First-principles data

1. AgZn3InS5 [P1]: DFT (r2SCAN) volume 21.4 Å³/atom
2. double perovskite TaInCa2O6, (001) surface plane: DFT (r2SCAN) surface energy 1.32 J/m2
3. tetragonal SnCa3Te4 [P4/mmm, No. 123]: DFT (r2SCAN) shear modulus 26 GPa, Young's modulus 64 GPa
4. cubic Zn3Sc3O [Fd-3m, No. 227]: DFT (r2SCAN) shear modulus 83 GPa, Young's modulus 199 GPa
5. orthorhombic Ga2Co3Mn3 [Pmmm, No. 47], (112) surface plane: DFT (r2SCAN) surface energy 1.69 J/m2
6. orthorhombic KI3 [Pnma, No. 62]: DFT (r2SCAN) net moment 0.00 μB/atom
7. tetragonal AlInMgS4 [I-4, No. 82]: r2SCAN+rVV10 density 2.95 g/cm³, energy above competing phases 34 meV/atom, cohesive energy 4.13 eV/atom
8. CrB-type NbB, (001) surface plane: DFT (r2SCAN) surface energy 3.32 J/m2
9. monoclinic Mg2Si5N8 [Cc, No. 9], (10-1) surface plane: DFT (r2SCAN) (remark: may be polar) surface energy 2.36 J/m2
10. monoclinic CuPr2Si2 [C2/m, No. 12]: DFT (r2SCAN) (remark: 4f moments left out) net moment 0.00 μB/atom
11. monoclinic Ti6Na2O13 [C2/m, No. 12], temperature: 300, mass of: Na, mass: 1.0: Boltzmann equation in r2SCAN, with Na's mass set to 1 mean lattice thermal conductivity at 300 K by the Boltzmann equation in r2SCAN, with one element's mass changed 3.27 W/(m K), lattice thermal conductivity in its best direction at 300 K by the Boltzmann equation in r2SCAN, with one element's mass changed 4.15 W/(m K), lattice thermal conductivity in its worst direction at 300 K by the Boltzmann equation in r2SCAN, with one element's mass changed 2.01 W/(m K), ratio of the best direction's lattice thermal conductivity to the worst's at 300 K by the Boltzmann equation in r2SCAN, with one element's mass changed 2.07, mean lattice thermal conductivity with one isotope of each element at 300 K by the Boltzmann equation in r2SCAN, with one element's mass changed 3.28 W/(m K), mean width of the phonons, as a share of their frequency, at 300 K by the Boltzmann equation in r2SCAN, with one element's mass changed 6.17 %
12. trigonal Ag2Ca3Ge [P-3m1, No. 164]: DFT (r2SCAN) bulk modulus 45 GPa
13. chalcopyrite AlLiTe2: HSEsol energy of formation -0.84 eV/atom
14. monoclinic In4MnZnS8 [Cm, No. 8]: hybrid DFT (HSE06) computed band gap 1.65 eV
15. monoclinic Ta6O [C2/m, No. 12]: DFT (r2SCAN) volume 16.3 Å³/atom
16. cubic USrBa2O6 [Fm-3m, No. 225]: DFT (r2SCAN) net moment 0.00 μB/atom
17. rock salt CaTe: DD-RSH-CAM with spin-orbit coupling computed excess of the least direct gap over the band gap by DD-RSH-CAM 1.30 eV
18. BaHgS2 [Pmc21]: hybrid DFT (HSE06) drain-induced barrier lowering of the n-type transistor 68 mV/V, mobility of electrons along the channel 60.7 cm²/(V s), rate at which polar phonons scatter the channel's electrons 125.3 per ps, subthreshold swing of the n-type transistor 72 mV per decade
19. cubic Ti2C: phonons alone in r2SCAN, at 300 K mean free path of electrons at 300 K in r2SCAN, with any correction for spin-orbit coupling 9.5 nm, phonon-limited resistivity at 300 K 27.23 μΩ cm
20. SrAg2GeSe4 [I222]: hybrid DFT (HSE06) net moment 0.00 μB/atom
21. trigonal Hf2ScN3 [P-3m1, No. 164]: the Boltzmann equation for a metal (on r2SCAN's electron-phonon coupling, with PBEsol's spin-orbit correction) mean free path of electrons at 300 K in r2SCAN, with any correction for spin-orbit coupling 6.7 nm, phonon-limited resistivity at 300 K in r2SCAN, with any correction for spin-orbit coupling 15.08 μΩ cm, resistivity at 300 K of a square wire 8 nm wide in r2SCAN, with any correction for spin-orbit coupling 24.9 μΩ cm, Drude lifetime of the electrons at 300 K in r2SCAN, with any correction for spin-orbit coupling 6.5 fs, ratio of the highest to the lowest resistivity by direction 1.14, phonon-limited resistivity at 300 K along the best direction 14.47 μΩ cm
22. γ-AlTi: G₀W₀@r2SCAN lifetime of electrons at 2 eV by G0W0 4.18 fs, inelastic mean free path of electrons at 2 eV by G0W0 1.6 nm, inelastic mean free path of electrons at 5 eV by G0W0 0.7 nm, lifetime of holes at 2 eV by G0W0 4.3 fs, inelastic mean free path of holes at 2 eV by G0W0 2.1 nm
23. monoclinic NbTaO4 [C2/m, No. 12]: DFT (r2SCAN) density 6.90 g/cm³, energy above competing phases 59 meV/atom, cohesive energy 7.08 eV/atom
24. tetragonal AlGa2P3 [I-4m2, No. 119], (100) surface plane: DFT (r2SCAN) surface energy 0.96 J/m2
25. trigonal Ta2Ca4O9 [P-3c1, No. 165]: r2SCAN+rVV10 volume 13.3 Å³/atom
26. cubic Ir7Mg [Fm-3m, No. 225]: DFT (r2SCAN) shear modulus 186 GPa, Young's modulus 468 GPa
27. tetragonal Zn2CdMgSe4 [I-42m, No. 121], temperature: 300: hybrid DFT (HSE06) lattice thermal conductivity in its best direction at 300 K by the Boltzmann equation in HSE06 8.06 W/(m K), mean lattice thermal conductivity with one isotope of each element at 300 K by the Boltzmann equation in HSE06 8.23 W/(m K), share of the heat-carrying phonons' scattering that is by four-phonon collisions at 300 K by the Boltzmann equation in HSE06 14.9 %, free path beyond which half of the heat is carried at 300 K by the Boltzmann equation in HSE06 121.5 nm, lattice thermal conductivity along a at 300 K by the Boltzmann equation in HSE06 8.06 W/(m K), lattice thermal conductivity along b at 300 K by the Boltzmann equation in HSE06 8.06 W/(m K)
28. orthorhombic MnHfSi [Pnma, No. 62]: r2SCAN, with independent particles film's extinction coefficient k at 365 nm 2.23, film's refractive index n at 365 nm 2.66
29. russellite WBi2O6: hybrid DFT (HSE06) computed least direct gap 3.37 eV, computed band gap with spin-orbit coupling 3.35 eV
30. Mn2AlC [P63/mmc]: DFT (r2SCAN) bulk modulus 166 GPa
31. cubic InZr3 [Pm-3m, No. 221]: r2SCAN with the coupling to phonons Sommerfeld coefficient γ in r2SCAN, with any correction for spin-orbit coupling 8.86 mJ/(mol K²)
32. orthorhombic PtTh3 [Cmcm, No. 63]: DFT (r2SCAN) energy of formation -0.66 eV/atom